DFT (r2SCAN) predicts that an O atom (neighbours In at 2.09 Å (which has 6 O), In at 2.09 Å (5 O), In at 2.23 Å (5 O); 3.59 Å from the defect) at an O vacancy (charge +2; the missing O was bonded to 3 In; nearest metals In at 2.5 Å, In at 2.9 Å, In at 3.2 Å, In at 3.6 Å and In at 3.8 Å) in amorphous In2O3 (remark: not checked against measurements; a learned potential made the glass; includes a lasting rearrangement of the glass; without the cell's charged background, about 0.2 eV higher per unit of positive charge; with the core hole its sign may differ) has an initial-state chemical shift of the O 1s binding energy from its mean in the defect-free film of -0.28 eV and a defect-induced initial-state shift in the O 1s binding energy of the same atom of -0.51 eV.

transition-state theory on r²SCAN+rVV10 predicts that the reaction MoO2Cl2 → MoOCl2* + O* at a full inhibitor layer of methanethiol (bound by MeSH → CH3S* + ½ H2; 7.8 per nm²), less one molecule per cell, on bare Mo(110) surface (in-plane cell area 1.54 nm², pressure of the gas 10 Pa) (remark: not checked against measurements; a higher saddle may lie on the way; the inhibitors move aside, over an unknown barrier; the product can fall back, so it assumes a further step that takes 1 s; with estimated vibrations) has a log10 of the net rate per site in s⁻¹ at 250 °C, for this reaction in the absence of competing ones of 3.1, a log10 of the net rate per site in s⁻¹ at 400 °C, for this reaction in the absence of competing ones of 2.4 and a log10 of the net rate per site in s⁻¹ at 550 °C, for this reaction in the absence of competing ones of 1.9.

B2GP-PLYP-D3(BJ)//ωB97X-D3(BJ) predicts that the gas-phase dissociation Ru(chd)(CO)2 → Ru(CO)2 + chd (chd: 1,3-cyclohexadiene) (remark: not checked against measurements) has a D_0 of 2.92 eV.

DFT (PBEsol) predicts that the tetragonal (P42/nmc) phase of ZrO2 doped with Sr on 3.12% of cation sites, with 1.56% of the O sites vacant for charge compensation (epitaxially strained to the (001) plane of the polar phase at -3% biaxial strain, in its own lowest-energy orientation, single Zr31SrO63 SQS) (remark: not checked against measurements) has a min(a_pc, b_pc, c_pc) of 4.904 Å, an intermediate pseudo-cubic cell parameter of 5.109 Å and a maximum pseudocubic lattice parameter of 5.231 Å.

r²SCAN+SOC predicts that rhombohedral Nb2Be17 (R-3m) (crystal structure from r2SCAN) has a ballistic conductance per unit area across the (0001) plane of 0.515 ×10¹⁵ S/m², a ballistic conductance per unit area across the (10-10) plane of 0.482 ×10¹⁵ S/m², a ballistic conductance per unit area across the (11-20) plane of 0.479 ×10¹⁵ S/m² and a ballistic conductance per unit area across the (10-11) plane of 0.498 ×10¹⁵ S/m².

r²SCAN+rVV10 predicts that AlN (wurtzite), Mg content 8.33% and Sn content 8.33% of cation sites (zero external stress, random alloy modelled by one Al40Mg4Sn4N48 SQS) has a cell volume divided by the number of cation sites of 21.77 Å3, a c/a ratio of 1.598 and a mean u parameter of 0.3826.

B2GP-PLYP-D3(BJ)//ωB97X-D3(BJ) predicts that the electron-attachment-induced fragmentation of vapor-phase SnOI into SnI⁻ and neutral O (remark: not checked against measurements) has a 0 K thermochemical threshold energy of 1.80 eV.

DFT (r2SCAN) predicts that amorphous indium zinc oxide (1:5 In:Zn) with one O replaced by Cl (O site initially coordinated by four Zn (1.96, 1.99, 2.01, 2.09 Å), Fermi level at the CBM, chemical potentials from ½Cl2 and ½O2) (remark: a learned potential made the glass; not checked against measurements; one site in one model) has a defect formation energy, q = +1 of 1.18 eV.

PBE0-D3(BJ) gives gaseous Ir(CH2CHCH2)(CO)3 a dipole moment μ of 2.28 D, a HOMO eigenvalue of -6.65 eV, a computed H-L gap of 5.58 eV, a zero-point vibrational energy of 253.3 kJ mol⁻¹ and a molar entropy in the standard state at 298 K of 437 J/(mol K).

HSE06 on r²SCAN+rVV10 geometries predicts that sphalerite-structure GaN:Sc (16.7 at.% of cations) (zero external stress, random alloy modelled by one Ga40Sc8N48 SQS) (remark: not checked against measurements) has a valence band offset relative to the wurtzite phase (anion-aligned) of -0.13 eV and a conduction-band offset relative to the wurtzite phase, aligned at the anions of -0.06 eV.

r²SCAN+rVV10//rev-vdW-DF2 predicts that Ni(iPr-dad)2 adsorbed on Al/Ni-terminated NiAl(110) precovered with 12.2 Al per nm² (1.64 nm² cell, iPr-dad: 1,4-diisopropyl-1,4-diazabutadiene) (remark: the same calculation in rev-vdW-DF2 missed its lab check on clean surfaces) has a ΔE_ads (negative for stable adsorption) of -1.24 eV.

DFT (LDA) predicts that In-doped wurtzite AlN with In on 16.7% of cation sites ((0001) film, -1% biaxial strain, Al40In8N48 SQS cell, homogeneous polarization switching via the h-BN-like structure) (remark: the same calculation in r2SCAN+rVV10 missed its lab check; real films switch at far lower fields) has an intrinsic switching field from the maximum slope of the energy path, forward of 44.8 MV/cm and an intrinsic coercive field for backward switching, from the steepest slope of the energy path of 44.6 MV/cm.

DFT (r2SCAN) predicts that scandium-doped ZrO2 in the polar Pca2_1 phase, Sc on 6.25% of cation sites with compensating V_O on 1.56% of O sites (biaxially strained (+2%) (111) film, one Zr30Sc2O63 special quasi-random supercell, monodomain state, direction 1 the long axis and direction 3 the polar axis, with P measured from fluorite) (remark: not checked against measurements) has a second-order elastic constant C11 of 258 GPa, a second-order elastic constant C22 of 360 GPa, a second-order elastic constant C33 of 368 GPa, a second-order elastic constant C23 of 111 GPa, a second-order elastic constant C13 of 66 GPa and a second-order elastic constant C12 of 90 GPa.

r²SCAN+rVV10 predicts that the reaction [CH3O]* + Ru(dmbd)(CO)3 → [CH3O]Ru(dmbd)(CO)2* + CO (Ru(dmbd)(CO)3 = tricarbonyl(2,3-dimethylbutadiene)ruthenium) at a full inhibitor layer of trimethoxy(propyl)silane (bound by Si(nPr)(OMe)3 → SiC5H13O2* + CH3O*; 1.7 per nm²), less one molecule per cell, on bare (100) face of TiN (lateral cell area: 1.78 nm²) (remark: not checked against measurements; from a constrained structure, not a true saddle; its electronic state is in doubt; the constraint may raise the top) has a transition-state energy relative to the separated reactants of 1.00 eV and a surface reaction barrier starting from the adsorbed state of 2.72 eV.

HSE06+D3(BJ)//r²SCAN+rVV10 predicts that Cu_6 supported on Si(100)(2×1)-Cl, two Cl per dimer (one on each dimer atom) (lowest-energy geometry found, no chemical reaction with the support) (remark: the same calculation in r2SCAN+rVV10 missed its lab check; an atom lies within the surface; a larger cell may hold a lower, longer shape; rests on an intact structure that is metastable against reacting with the surface) has an energy released per atom when isolated adatoms aggregate into the cluster (positive if exothermic) of 0.59 eV, an energy released per atom on forming the adsorbed cluster from free gas-phase atoms (positive if exothermic) of 2.39 eV and a ΔE of fission into supported clusters of size 4 and 2 of 0.73 eV.

hybrid DFT (HSE06) predicts that near-interface O vacancy in SiO2/Si(111) (3.8 Å into the amorphous SiO2 from interface 2, site bonded to 2 Si, E_F at the VBM of Si, vs. O2 molecules) (remark: one site in one model; not checked against measurements) has a formation energy (q = +2) of 7.26 eV, a formation energy (q = +1) of 7.56 eV and a formation energy (q = 0) of 6.01 eV.